Calculated properties

compound, space group, theory, bulk modulus [GPa]
ZnInGaTe₂Se₂, C2, MACE-MPA-0 (machine-learned potential), 32
Ti₃Ta₃Al₂C₄, P3̄m1, DFT (PBEsol), 198
NiCoGe₂Si₂, R3m, DFT (PBEsol), 151
Ca4Mg2BiAsSb2, Pm, PET-MAD-S 1.6 (machine-learned potential), 38
NaKTe, F4̄3m, DFT (PBEsol), 17
Hf₂TiS₄Se₂, Cm, HSE06+D3(BJ), 46
LuYTa₂O₈, P2, DFT (PBEsol), 154
BaSrAg₂Te₂F₂, P4mm, PET-MAD-S 1.6 (machine-learned potential), 49
MgNi₂Al, P4/mmm, HSE12s, 120
Sc3Pd2Ga3Si, P-62m, DFT (PBEsol), 112
LaSi₂Ge₃, Imm2, DFT (PBEsol), 82
Zn₂SnGePAs₃, P1, DFT (PBEsol), 68
RhNiCuIn, F4̄3m, PET-OMat-S (machine-learned potential), 155
ordered Mg₀.₇₅Zn₀.₂₅Se, P4/mmm, SevenNet-l3i5 (machine-learned potential), 67
Ca3AsFBr2, P4/mmm, SevenNet-0 (machine-learned potential), 38
HfSiGe₂O₈, Cmmm, DFT (PBEsol), 233
Hg3Zn2S5, R3m, DFT (PBEsol), 65
NbZrTa₂Ge₂, I4mm, PET-MAD-S 1.6 (machine-learned potential), 149
K4ICl7, P1, DFT (PBEsol), 11
TiPdCuGa, F4̄3m, MACE-MPA-0 (machine-learned potential), 132
PdAuIn₂, P4/mmm, HSE06 hybrid DFT, 105
Na₃Ba₃P₂Sb, P6̄2m, DFT (PBEsol), 34
La4Y2O9, P3m1, DFT (PBEsol), 130
Al₇P₄SbAs₂, P1, DFT (PBEsol), 77
MoCu₂, P6/mmm, EAM (force field), 111
SrMg2PtIn, I4mm, PET-OMat-S (machine-learned potential), 45
FrLaO₂, P6₃/mmc, HSE06 hybrid DFT, 70
Y₃AlC, Pm3̄m, r2SCAN meta-GGA, 84
BaMgSbF, P4/nmm, PET-OMAD-S (machine-learned potential), 39
Mo₂Cr₃Fe, R3̄m, PET-OMat-S (machine-learned potential), 220
Ta₅V, P3̄m1, DFT (PBEsol), 204
KLi₂P, R3̄m, PET-OMAD-S+D3(BJ) (machine-learned potential), 25